[mBEEF] InIr2Ti (110) surface (P4/mmm), slab thickness = 8.4 Å: work function Φ = 4.70 eV
[DFT-PBEsol] BaLaAu4, (11-20) film, about 7 Å thick (on the ordered crystal's own axes), with Ag for the outermost Au: work function Φ = 3.42 eV
[DFT (LDA)] VCrMnSi (F-43m), (110) surface, 8.0 Å film (remark: doubtful): work function Φ = 4.69 eV
[TM] Al5AuPtLa (010) surface (Imm2), slab thickness = 10.9 Å: work function Φ = 4.05 eV
[DFT-r2SCAN] PtSeTe (001) surface (P21/m), slab thickness = 13.6 Å: work function Φ = 4.97 eV
[WC] Al2GaV5 (100) surface (I4/mmm), slab thickness = 9.1 Å: work function Φ = 4.50 eV
[WC] AlGa2Sr2 (010) surface (C2/m), slab thickness = 6.9 Å: work function Φ = 2.35 eV
[r²SCAN+rVV10] CoZrGe (010) surface (Pnma), slab thickness = 7.8 Å: work function Φ = 4.34 eV
[r²SCAN+SOC] Al3AgLa3Ge2 (10-10) surface (P-62m), slab thickness = 18.9 Å: work function Φ = 2.36 eV
[DFT-r2SCAN] HfTaNb2S8, sheet: work function Φ = 5.63 eV
[DFT-PBEsol] ScYAsTe (11-20) surface (R3m), slab thickness = 8.0 Å: work function Φ = 3.48 eV
[HSE03] Cu4Co, (0001) film, ~10 Å slab cut parallel to the {111} planes of the cubic parent structure: work function Φ = 4.70 eV
[r²SCAN+SOC] tantalum monoarsenide (10-10) surface (P63/mmc), slab thickness = 8.7 Å: work function Φ = 4.40 eV
[DFT-r2SCAN] InNbTi2 (110) surface (P4/mmm), slab thickness = 7.1 Å: work function Φ = 4.41 eV
[DFT-HSE06] Pt4Sr2Si3 (100) surface (I-4m2), slab thickness = 8.3 Å: work function Φ = 3.82 eV
[MGGAC] TiNb2Si6 (C222), (001) surface, 19.7 Å film: work function Φ = 4.00 eV
[DFT-HSE06] AlNbTiN (11-20) surface (P-6m2), slab thickness = 7.5 Å: work function Φ = 3.29 eV
[HISS] W4Cr5 (I4/mmm), (110) surface, 12.6 Å film: work function Φ = 5.22 eV
[DFT-PBEsol] TiVAs (P4/nmm), (100) surface, 8.9 Å film: work function Φ = 4.05 eV
[DFT-PBEsol] NiCaBa (010) surface (P21/m), slab thickness = 6.2 Å: work function Φ = 2.50 eV
[DFT-r2SCAN] Ni5Co4 (100) surface (I4/mmm), slab thickness = 14.7 Å: work function Φ = 4.52 eV
[DFT-r2SCAN] InCoSc3 (10-10) surface (P63/mmc), slab thickness = 17.7 Å: work function Φ = 3.38 eV
[DFT-HSE06] Sn4AuCo (10-10) surface (R-3m), slab thickness = 7.7 Å: work function Φ = 4.46 eV
[DFT-PBEsol] Al5Ag4 (100) surface (P-1), slab thickness = 8.1 Å: work function Φ = 4.17 eV
[DFT-r2SCAN] PdTa3 (010) surface (Cmmm), slab thickness = 11.0 Å: work function Φ = 4.54 eV
[BEEF-vdW] InAu2Y, (11-20) film, thickness ≈ 9 Å, indices referred to the ordered cell: work function Φ = 4.25 eV
[DFT-HSE06] CsCl-type uranium monoarsenide (110) surface, slab thickness = 7.3 Å: work function Φ = 3.61 eV
[N12] Al3Zr2 (100) surface (Fdd2), slab thickness = 11.9 Å: work function Φ = 3.61 eV
[HSEsol] Nb3Ti2N5 (010) surface (C2/m), slab thickness = 4.3 Å: work function Φ = 2.60 eV
[DFT (LDA)] Ga2PdIrSr (100) surface (P4/nmm), slab thickness = 4.3 Å: work function Φ = 2.91 eV
[r²SCAN+SOC] Nb2Ta2Hf (11-20) surface (R-3m), slab thickness = 11.7 Å: work function Φ = 4.60 eV
[DFT-r2SCAN] PdIr2Fe (11-20) surface (R3m), slab thickness = 8.1 Å: work function Φ = 4.67 eV